Computed values

DFT-r2SCAN predicts that a neutral Cu vacancy (next to 6 Al and 3 Y) in YCuAl [P-62m] (27-atom cell) has a DOS within ~0.4 eV of E_F of 0.529 states/eV per atom.
DFT-HSE06 predicts that nickel replacing palladium (next to 4 Pd and 8 V) in tetragonal V₂Pd₃ [I4/mmm] (substitution level 1/15) has a DOS within ~0.4 eV of E_F of 0.677 states/eV per atom.
r²SCAN-L predicts that tetragonal La₂AlGe₂ [P4/mbm] has a DOS within ~0.4 eV of E_F of 0.501 states/eV per atom.
r²SCAN+SOC gives neutral tantalum on the niobium site (site 1 of 5) in monoclinic TaNb₇AsP₇ [P2] (supercell size: 32 atoms) a DOS within ~0.4 eV of E_F of 0.218 states/eV per atom.
DFT-r2SCAN gives hafnium replacing zirconium in orthorhombic Zr₂Zn₃Al₃ [Pmmm] (substitution level 1/8) a DOS within ~0.4 eV of E_F of 0.272 states/eV per atom.
DFT-r2SCAN gives a neutral Pt vacancy (site 2 of 4) in Pt4SSe2Te5 [P3m1] (36-atom cell) (remark: doubtful: the average over energy may be far from the value at the Fermi level itself, and can even change the other way) a DOS within ~0.4 eV of E_F of 0.318 states/eV per atom.
DFT-PBEsol predicts that Ir4Pt2AlCo5 [I4/mmm] (remark: doubtful) has a DOS within ~0.4 eV of E_F of 1.203 states/eV per atom, a spin polarization near the Fermi level of -6.91 %, a G_H of 137.5 GPa, a modulus of elasticity (Hill average) of 351.3 GPa, a highest Gamma-point phonon wavenumber of the calculated cell of 349.1 cm⁻¹ and a maximum spin magnetic moment on a single atom of 1.620 Bohr magnetons.
DFT-HSE06 predicts that neutral strontium on the platinum site in rhombohedral BaSrPtZn [R3m] (supercell size: 28 atoms) has a DOS within ~0.4 eV of E_F of 0.666 states/eV per atom.
HSEsol predicts that tetragonal CaYRh₄Ge₄ [P4/mmm] has a DOS within ~0.4 eV of E_F of 0.290 states/eV per atom.
LAK gives indium replacing germanium (site 1 of 3) in orthorhombic La₂Ni₃AlGe₄ [C222] (substitution level 1/12) a DOS within ~0.4 eV of E_F of 0.399 states/eV per atom.
DFT-HSE06 gives Co substituting for Pd in Y3Pd2Zn [P4/mmm] (1 in 8) a DOS within ~0.4 eV of E_F of 0.553 states/eV per atom.
DFT-HSE06 predicts that Ni substituting for Co (site 2 of 3) in NbCo5Al4 [P4/mmm] (1 in 20) has a DOS within ~0.4 eV of E_F of 0.197 states/eV per atom.
DFT (LDA) predicts that aluminum replacing gallium in hexagonal Au₂Ga₂Sn [P6₃/mmc] (substitution level 1/12) has a DOS within ~0.4 eV of E_F of 0.331 states/eV per atom.
DFT (LDA) gives cubic Ba₂NiSbO₆ [Fm3̄m] a DOS within ~0.4 eV of E_F of 0.455 states/eV per atom.
BLYP gives neutral copper on the magnesium site (site 2 of 2) in orthorhombic Mg₂Cu [Fddd] (supercell size: 36 atoms) a DOS within ~0.4 eV of E_F of 0.320 states/eV per atom.
DFT-r2SCAN predicts that phosphorus replacing boron in monoclinic Ni₃Zn₂B [C2/m] (substitution level 1/6) has a DOS within ~0.4 eV of E_F of 0.401 states/eV per atom.